| formula | space group | system | method | remark | result |
|---|---|---|---|---|---|
| amorphous Al2O3 between TiN(001) electrodes | - | Ti atom (bonded to 6 N at 2.01 to 2.26 Å; bonded to the added N; in the electrode's outer plane) at N on O's site (2.1 Å into the amorphous Al2O3 from the electrode's outer plane) in a stack | r2SCAN meta-GGA | one small model of the interface; the stack has a lower, rebuilt form | ground-state Bader charge of Ti 1.95 e |
| tetragonal Ti₂N (dititanium nitride) | #136 | anti-rutile-type structure | r2SCAN meta-GGA | - | q_Bader(Ti), 3-fold N-coordinated site 1.01 e; q_Bader(N), 6-fold Ti-coordinated site -2.02 e |